## wurtzite Al0.67Sc0.33N doped with 8.33% Y on the cation sites, (0001) epitaxial film, biaxial strain of 0%, alloy modelled by one Al28Sc16Y4N48 SQS, spatially uniform P reversal passing through hexagonal BN-like layers
r2SCAN+rVV10 results
spontaneous polarization (half the charge switched along c): 101.5 μC/cm²
mean travel of the anions relative to the cations: 1.006 Å
effective charge of an anion over its travel: -3.03 e

## α-aluminium oxide (space group R-3c), Er_Al defect, uncharged defects, concentration 1×10^20 cm^-3
r2SCAN + T-matrix and Boltzmann transport results
remark: this method missed its lab check
mean phonon-defect scattering rate (2 THz): 5.6 ns⁻¹
mean phonon-defect scattering rate (3 THz): 330 ns⁻¹
mean phonon-defect scattering rate (4 THz): 370 ns⁻¹
mean phonon-defect scattering rate (6 THz): 90 ns⁻¹
mean phonon-defect scattering rate (8 THz): 110 ns⁻¹
mean phonon-defect scattering rate (12 THz): 160 ns⁻¹

## hydroxylated In2O3 (bixbyite) (111), 3.4 bridging OH/nm^2, reaction O-H* + Hf(NEtMe)4 → O-Hf(NEtMe)3* + HNEtMe (first ligand exchange), 1.78 nm² surface cell
rev-vdW-DF2//r2SCAN+rVV10 results
remark: not checked against measurements
adsorption energy before reaction (negative if bound): -1.52 eV
reaction energy (from the separated reactants to the separated products): -0.68 eV
reaction energy (from the separated reactants to the separated products, at the best site found): -1.93 eV
reaction energy (from the separated reactants to the adsorbed products, before desorption): -1.71 eV
desorption energy of the gaseous product: 1.03 eV

## gas-phase reaction Al(CH3CH(CH3)O)(CH3)2 + SiH3OH → Al(CH3CH(CH3)O)(OSiH3)(CH3) + CH4, second reactant: a molecular model of a lone silanol, in its smallest model; surface modeled: silica
transition-state theory with Eckart tunneling on ωB97M-V//ωB97X-D3(BJ) results
remark: not checked against measurements; overstated, as the saddle lies below the reactants
log10 of the reaction probability per collision (100 °C, high-pressure limit): -4.3
log10 of the reaction probability per collision (200 °C, high-pressure limit): -4.8
log10 of the reaction probability per collision (300 °C, high-pressure limit): -5.1
log10 of the reaction probability per collision (400 °C, high-pressure limit): -5.3

## gas-phase ion-pair formation e⁻ + Ru(C6H6)(C4H6) → Ru(C6H6)⁻ + 1,3-C4H6⁺ + e⁻, ligand: butadiene
PBE0-D3(BJ)//ωB97X-D3(BJ) results
remark: not checked against measurements
thermochemical threshold energy at 0 K: 11.72 eV

## amorphous 1:2:1 indium-gallium-zinc oxide, O atom (bonded to 1 In, 1 Ga and 1 Zn; 2.99 Å from the defect) at interstitial H (charge +1; as a hydroxyl; nearest metals Ga at 2.4 Å, Ga at 2.4 Å, Ga at 2.7 Å, Ga at 2.8 Å and Ga at 3.2 Å)
r2SCAN results
remark: not checked against measurements; a learned potential made the glass; includes a lasting rearrangement of the glass; without the cell's charged background, about 0.2 eV higher per unit of positive charge; with the core hole its sign may differ
initial-state O 1s binding-energy shift (relative to its element's mean in the defect-free film): 0.05 eV
initial-state O 1s binding-energy shift (relative to the same atom without the defect): 0.02 eV

## clean silicon (001) 2×1 surface with SB steps of the rebonded type, reaction Si2H6(g) → Si2H5* + H* (dissociative adsorption) at two neighbouring rebonded atoms at a step's foot (bare Si and bare Si), 4.73 nm² surface cell
HSE06-D3(BJ)//r2SCAN+rVV10 results
remark: not checked against measurements; a structure isn't fully relaxed; the steps were kept buckled, though a level form with spins is lower in some methods
reaction energy (from the separated reactants to the product): -2.69 eV

## MgO (space group Fm-3m), interstitial O, charge -1, spin 1/2, about D3d symmetry, nucleus: Mg with 6 O at 2.11 to 2.17 Å, 2.63 Å from the atom with the most spin, mean of 2 alike
DD-PBE0 on HSE06 geometries results
remark: this charge is never the stable one; the isotropic part lacks core polarization
isotropic ²⁵Mg hyperfine coupling a: 0.91 MHz
axial ²⁵Mg hyperfine coupling b (A∥ = a + 2b): -0.21 MHz

## In-doped 4H-SiC (P6₃mc, 1.3×10²¹ cm⁻³, 2.78% of Si sites substituted), neutral dopant in a periodic supercell, hexagonal site with 4 C neighbors, undoped r2SCAN lattice parameters, 3m site symmetry, without SOC
LAK on r2SCAN geometries results
remark: not checked against measurements; another form is close in energy, and other methods may prefer it; its carriers are neither clearly free nor bound
shift of the conduction band edge on doping (aligned at the host's cores): 0.074 eV
spectral weight kept by the conduction band edge: 97 %
share of the conduction band edge on In: 1.5 %
spin splitting of the conduction band edge (minority minus majority): 0.005 eV

## cubic diamond (carbon), Cr_C defect, neutral charge state, spin moment 2 μB, defect density 1×10²⁰ cm⁻³
r2SCAN + T-matrix and Boltzmann transport results
remark: this method missed its lab check; leaves out scattering by the defect's spin or reorientation
lattice thermal conductivity at 200 K: 969 W/(m K)
lattice thermal conductivity at 400 K: 493 W/(m K)
lattice thermal conductivity at 600 K: 422 W/(m K)

## breaking in water of the silicon–oxygen bond of Si(OSiH3)3-OH, a cluster mimicking SiO2, by NH2OH binding through its own oxygen, associative pathway, 3 additional explicit waters, etchant concentration 1 mol/L
LC-ωPBE-D3(BJ)/SMD//B3LYP-D4 results
remark: this method missed its lab check
Gibbs energy of the reactant complex relative to the separated reactants (25 °C): 23.9 kJ/mol
Gibbs energy of the first transition state relative to the separated reactants (Si-O forms, 25 °C): 52.4 kJ/mol
Gibbs energy of the first intermediate relative to the separated reactants (adduct, 25 °C): 30.6 kJ/mol
Gibbs energy of the second intermediate relative to the separated reactants (adduct, 25 °C): 73.2 kJ/mol
Gibbs energy of the third transition state relative to the separated reactants (Si-O breaks, 25 °C): 82.7 kJ/mol
Gibbs energy of the product complex relative to the separated reactants (25 °C): 41.9 kJ/mol

## Ru(acac)3 adsorbed on Al-terminated RuAl(100), acac: acetylacetonate
rev-vdW-DF2 results
remark: this method missed its lab check on binding energies
harmonic free energy of adsorption at 10 Pa (200 °C): -1.77 eV
harmonic free energy of adsorption at 10 Pa (300 °C): -1.40 eV
harmonic free energy of adsorption at 10 Pa (400 °C): -1.04 eV